compound  symmetry  system  experimental value  functional  remark  result
β-indium sulfide  -  Pb-for-In substitution (site 2 of 3), 1 of 16 replaced  undoped In2S3 (β, I41/amd): band gap = 2.0 eV  AM05  -  calculated maximum gap around the Fermi energy 0.227 eV; calculated ε(lowest unoccupied) − ε(highest occupied) 0.000 eV
tetragonal magnesium orthotitanate  -  Sc-for-Ti substitution, 1 of 4 replaced  -  M06-2X  -  calculated maximum gap around the Fermi energy 5.051 eV; calculated ε(lowest unoccupied) − ε(highest occupied) 0.000 eV; net spin magnetization integrated over the cell 1 Bohr magnetons; largest local spin magnetic moment μ_spin 0.335 Bohr magnetons
trigonal Sc2GaAl3N6  P3m1  -  -  r²SCAN  -  calculated maximum gap around the Fermi energy 1.508 eV; calculated ε(lowest unoccupied) − ε(highest occupied) 1.508 eV
trigonal PbVAsO6  P312  neutral native vanadium interstitial, 27-atom supercell  -  HSE  doubtful  calculated maximum gap around the Fermi energy 2.135 eV